Computed values

r²SCAN+rVV10 gives tetragonal TiSn3Sb5 in P4/m an average volume per atom of 26.7 Å^3/atom. r²SCAN gives SiB2O5 in Pbam a bulk modulus K of 272 GPa. r²SCAN gives orthorhombic ZrMo2N4 in Pmmn a magnetization M of 0.00 Bohr magnetons per atom. r²SCAN gives ZrTiMn2 in Fm-3m an average volume per atom of 16.8 Å^3/atom.